a C dangling bond back-bonded to three Si atoms near the interface of SiO2 on the polar faces of 4H-SiC (model 3) (0.7 Å into the 4H-SiC from interface 2, the C face, (000-1), of 4H-SiC against SiO2, total charge 0, reaction: C• + H2 → C-H + H) was studied in r²SCAN + transition-state theory with a kT/h prefactor (remark: one path at one site in one model; the same calculation in HSE06 missed its lab check), where its order of magnitude, log10(k/s⁻¹), of the forward rate with zero-point vibrational energy correction at 125 °C equals 10.5 and its order of magnitude, log10(k/s⁻¹), of the forward rate with zero-point vibrational energy correction at 400 °C equals 11.7.
missing O atom near the interface of amorphous SiO2 with amorphous InGaZnO4 (2.2 Å into the amorphous InGaZnO4 from interface 1, total charge +2, reaction: H in the O vacancy + H on a nearby anion → the vacancy + H2) was studied in HISS + transition-state theory with a kT/h prefactor (remark: one path at one site in one model; not checked against measurements), where its order of magnitude, log10(k/s⁻¹), of the forward rate with zero-point vibrational energy correction at 125 °C equals 2.1, its order of magnitude, log10(k/s⁻¹), of the forward rate with zero-point vibrational energy correction at 400 °C equals 6.7, its log10 k_−1 (k_−1 in s⁻¹, reverse step, ZPE-corrected) at 125 °C equals 7.9 and its log10 k_−1 (k_−1 in s⁻¹, reverse step, ZPE-corrected) at 400 °C equals 10.2.
Within HSE06 + transition-state theory with a kT/h prefactor, a Si₂Ge-back-bonded Ge dangling bond near the interface of SiO2 with strain-free Si0.25Ge0.75(001) (0.9 Å into the Si0.25Ge0.75 from interface 1, total charge 0, reaction: Ge• + H2 → Ge-H + H) (remark: one path at one site in one model; the released atom ends up bonded, not free; this method missed its lab check) is found to have an order of magnitude, log10(k/s⁻¹), of the forward rate with zero-point vibrational energy correction at 125 °C of 4.6 and an order of magnitude, log10(k/s⁻¹), of the forward rate with zero-point vibrational energy correction at 400 °C of 8.2.
Within r²SCAN+rVV10 + transition-state theory with a kT/h prefactor, trivalent Si center back-bonded to two Si atoms and one O atom near the interface of Si(001)/SiO2/HfO2 (0.6 Å into the Si from interface 1, the upper (001) face of Si against SiO2, total charge 0, reaction: Si-H + NH3 → Si-NH2 + H2) (remark: one path at one site in one model; an end point may not be fully relaxed; not checked against measurements) is found to have an order of magnitude, log10(k/s⁻¹), of the forward rate with zero-point vibrational energy correction at 125 °C of -3.6, an order of magnitude, log10(k/s⁻¹), of the forward rate with zero-point vibrational energy correction at 400 °C of 3.4, a log10 k_−1 (k_−1 in s⁻¹, reverse step, ZPE-corrected) at 125 °C of -6.2 and a log10 k_−1 (k_−1 in s⁻¹, reverse step, ZPE-corrected) at 400 °C of 1.8.